DFT results

Formula  Symmetry  Case  Theory  Remark  Result
tetragonal In$_{4}$AlP$_{4}$Sb  I$\bar{4}$m2  -  PBEsol  without LO-TO splitting  highest Γ-point phonon frequency 387 cm-1
zinc-blende BP  -  Cu-on-B substitution, Cu doping level: 3.7%  PBEsol  doubtful  net spin magnetization integrated over the cell 0.220 μ_B; maximum local spin moment 0.034 μ_B
triclinic In$_{5}$AlAs$_{4}$Sb$_{2}$  P1  neutral Al-on-As antisite (site 2 of 4), relative to the pure elements, supercell of 24 atoms  mBEEF  doubtful: it includes the strain energy of another functional's geometry  ΔE$_{f}$ 2.36 eV
tetragonal Pt$_{8}$Au  I4/mmm  neutral Au-on-Pt antisite (next to 1 Au and 11 Pt), 27-atom supercell, Pt-rich conditions  MACE-MPA-0 (machine-learned potential)  -  ΔE$_{f}$ -0.08 eV
trigonal Sc$_{2}$AgAuAl$_{2}$  P3  -  r2SCAN  -  calculated band-gap energy 0.00 eV
double perovskite Ba$_{2}$CaReO$_{6}$  I4/m  (100) surface plane, 11.8 Å thin film  optB88-vdW  -  vacuum work function 3.14 eV
monoclinic Ba$_{3}$Sc$_{2}$Bi$_{4}$  C2/m  -  SevenNet-l3i5 (machine-learned potential)  -  formation energy per atom -0.76 eV atom⁻¹
orthorhombic CuGeO3  Pmma  Al substituting for Cu, 1 in 8  BEEF-vdW  not the ground state; doubtful  net spin magnetization integrated over the cell 4.001 μ_B; maximum local spin moment 0.594 μ_B
hexagonal Y$_{8}$Ni  P$\bar{6}$2m  neutral Y self-interstitial, calculated in a cell of 27 atoms  r2SCAN  -  electronic DOS in a window of about ±0.4 eV centered on the Fermi energy 1.145 states/eV per atom
monoclinic InTe  C2/m  Pb-on-In substitution (site 2 of 3), site fraction 1/18  HSE06+D3(BJ)  doubtful  substitution energy 1.03 eV
monoclinic K$_{2}$NaGa$_{3}$Te$_{6}$  C2/m  -  OFR2  doubtful: it includes the strain energy of another functional's geometry  formation energy per atom -0.52 eV atom⁻¹
In6NPAs4  Pm  neutral As interstitial, 24-atom cell  PBEsol  doubtful: the cell isn't fully relaxed  calculated E$_{gap}$ (HOMO-LUMO) 0.000 eV
monoclinic Sr$_{2}$SO$_{5}$  C2  -  PBEsol  -  formation energy per atom -1.72 eV atom⁻¹
orthorhombic RbNbS$_{3}$  Cmc2$_{1}$  (010) surface plane, 12.1 Å thin film  PBEsol  doubtful  vacuum work function 4.57 eV
rhombohedral Li$_{3}$CuCl$_{4}$  R3m  (11$\bar{2}$0) surface plane, 9.5 Å thin film  HISS  -  ionization energy 6.73 eV
GaAlIn₄P₃Sb₃  Pmm2  -  PBEsol  -  bulk modulus 56 GPa